Computed values

According to DFT (r2SCAN), NaRuO2F2 in I41md has a largest atom-resolved magnetic moment of 1.19 μ_B, a spontaneous magnetization of 0.00 T and an energy change from FM to the most stable non-FM ordering of -178 meV per magnetic atom.
At the r2SCAN+U level, Li4Fe5P6O24 in #7 (remark: the magnetic order is undecided) shows a largest atom-resolved magnetic moment of 4.03 μ_B, a spontaneous magnetization of 0.10 T and an energy change from FM to the most stable non-FM ordering of -13 meV per magnetic atom.
According to DFT (r2SCAN), the uranium hafnium nitride UHfN2 in #166 has a largest atom-resolved magnetic moment of 1.63 μ_B, a spontaneous magnetization of 0.47 T, a magnitude of the spin polarization at the Fermi level of 8 % and an energy change from FM to the most stable non-FM ordering of 4.1 meV per magnetic atom.
According to r2SCAN+U, the nickel indium oxide Ni3In2O6 in #12 has a largest atom-resolved magnetic moment of 1.69 μ_B, a spontaneous magnetization of 0.00 T and an energy change from FM to the most stable non-FM ordering of -43 meV per magnetic atom.
According to r2SCAN+U, the tungsten fluoride WF3 in #167 has a largest atom-resolved magnetic moment of 1.51 μ_B, a spontaneous magnetization of 0.00 T and an energy change from FM to the most stable non-FM ordering of -13 meV per magnetic atom.
According to r2SCAN+U, LaAc3Fe4O12 in Pm has a largest atom-resolved magnetic moment of 3.92 μ_B, a spontaneous magnetization of 0.00 T and an energy change from FM to the most stable non-FM ordering of -260.7 meV per magnetic atom.
At the r2SCAN+U level, the iron palladium oxide Fe2PdO4 in #141 shows a largest atom-resolved magnetic moment of 3.96 μ_B, a spontaneous magnetization of 1.16 T, a magnitude of the spin polarization at the Fermi level of 100 % and an energy change from FM to the most stable non-FM ordering of 27 meV per magnetic atom.
At the DFT (r2SCAN) level, Mn3Fe4Co intermetallic in #166 shows a largest atom-resolved magnetic moment of 3.58 μ_B, a spontaneous magnetization of 2.73 T, a magnitude of the spin polarization at the Fermi level of 59 % and an energy change from FM to the most stable non-FM ordering of 66 meV per magnetic atom.
At the DFT (r2SCAN) level, the rubidium rhodium fluoride RbRhF3 in #221 shows a largest atom-resolved magnetic moment of 0.81 μ_B, a spontaneous magnetization of 0.15 T, a magnitude of the spin polarization at the Fermi level of 100 % and an energy change from FM to the most stable non-FM ordering of 13 meV per magnetic atom.
At the DFT (r2SCAN) level, the sodium copper oxide Na5Cu4O9 in #12 shows a largest atom-resolved magnetic moment of 0.82 μ_B, a spontaneous magnetization of 0.00 T and an energy change from FM to the most stable non-FM ordering of -140 meV per magnetic atom.
According to r2SCAN+U, Na2Ni2MnCl8 in C2/m has a largest atom-resolved magnetic moment of 4.49 μ_B, a spontaneous magnetization of 0.00 T and an energy change from FM to the most stable non-FM ordering of -1 meV per magnetic atom.
At the DFT-PBE level, the yttrium magnesium manganese oxide Y2MgMnO6 in #14 shows a largest atom-resolved magnetic moment of 2.40 μ_B, a spontaneous magnetization of 0.00 T and an energy change from FM to the most stable non-FM ordering of -3 meV per magnetic atom.
At the DFT (r2SCAN) level, TbMn6GaGe5 in P-6m2 (remark: 4f moments left out) shows a largest atom-resolved magnetic moment of 3.26 μ_B, a spontaneous magnetization of 0.00 T, a magnitude of the spin polarization at the Fermi level of 0.0 % and an energy change from FM to the most stable non-FM ordering of -36 meV per magnetic atom.
According to r2SCAN+U, the potassium lanthanum iron oxide KLa2FeO4 in #164 has a largest atom-resolved magnetic moment of 2.73 μ_B, a spontaneous magnetization of 0.00 T and an energy change from FM to the most stable non-FM ordering of -14 meV per magnetic atom.
At the r2SCAN+rVV10 level, Mn4Co3S6Br2 in #115 shows a largest atom-resolved magnetic moment of 4.14 μ_B, a spontaneous magnetization of 0.00 T and an energy change from FM to the most stable non-FM ordering of -197.8 meV per magnetic atom.
According to r2SCAN+rVV10, Sc7NCl12 in #148 (remark: the magnetic order is undecided) has a largest atom-resolved magnetic moment of 0.26 μ_B, a spontaneous magnetization of 0.00 T, a magnitude of the spin polarization at the Fermi level of 56 % and an energy change from FM to the most stable non-FM ordering of 2.5 meV per magnetic atom.
At the r2SCAN+rVV10 level, the copper magnesium nickel oxide CuMgNi3O5 in #12 shows a largest atom-resolved magnetic moment of 1.60 μ_B, a spontaneous magnetization of 0.00 T and an energy change from FM to the most stable non-FM ordering of -150.9 meV per magnetic atom.
At the r2SCAN+rVV10 level, the cesium iron oxide Cs3FeO3 in #11 (remark: the magnetic order is undecided) shows a largest atom-resolved magnetic moment of 2.24 μ_B, a spontaneous magnetization of 0.19 T and an energy change from FM to the most stable non-FM ordering of 0.0 meV per magnetic atom.
According to DFT (r2SCAN), the chromium tantalum tungsten oxide Cr2TaWO8 in #3 has a largest atom-resolved magnetic moment of 2.57 μ_B, a spontaneous magnetization of 0.64 T and an energy change from FM to the most stable non-FM ordering of 18 meV per magnetic atom.
According to r2SCAN+rVV10, the lithium cobalt manganese nitride Li4CoMn2N3 in #5 has a largest atom-resolved magnetic moment of 3.12 μ_B and a spontaneous magnetization of 0.00 T.
At the r2SCAN+rVV10 level, the copper iron chloride CuFeCl6 in #10 shows a largest atom-resolved magnetic moment of 3.96 μ_B, a spontaneous magnetization of 0.45 T and an energy change from FM to the most stable non-FM ordering of 4 meV per magnetic atom.
According to r2SCAN+U+rVV10, the silver iron chloride AgFeCl6 in #2 has a largest atom-resolved magnetic moment of 3.88 μ_B, a spontaneous magnetization of 0.00 T and an energy change from FM to the most stable non-FM ordering of -6 meV per magnetic atom.
At the DFT-PBE level, C15 HfCo2 in Fd-3m shows a largest atom-resolved magnetic moment of 0.74 μ_B, a spontaneous magnetization of 0.35 T, a magnitude of the spin polarization at the Fermi level of 49 % and an energy change from FM to the most stable non-FM ordering of 8 meV per magnetic atom.
At the r2SCAN+rVV10 level, CsMnO4H4 in #2 shows a largest atom-resolved magnetic moment of 3.30 μ_B, a spontaneous magnetization of 0.00 T and an energy change from FM to the most stable non-FM ordering of -6.6 meV per magnetic atom.